We ran DFT-r2SCAN on Zr grain-boundary diffusion in the (11-22)[1-100] symmetric tilt GB of HCP Ru (remark: this method missed its lab check) and found that its Em of the Zr–vacancy complex on Ru sites, ∥ [1-100] is 2.77 eV and its Em of the Zr–vacancy complex on Ru sites, ∥ [11-2-3] is 2.25 eV.